At the DFT-HSE06 level, IrZnIn$_2$ intermetallic in P6$_3$/mmc, no. 194 shows a calculated energy band gap of 0.00 eV.

At the MEAM (force field) level, the (010) surface of Pd3Ni2 in C2/c (13.1 Å film) shows a specific surface energy of 1.76 J m⁻².

According to N12, the (110) surface of VNiGe in P21/m (11.3 Å film) (remark: doubtful: it includes the strain energy of another functional's geometry) has a specific surface energy of 2.37 J m⁻².

According to DFT-r2SCAN, RbKMgSnTe$_4$ in I222, no. 23 has an electron effective mass of 0.42 m_e.